First-principles data

Calculations on silicon dioxide (SiO$_{2}$) in P6$_{2}$22 with WC yield a total-energy difference E − E_P41212 of 11.10 meV per atom.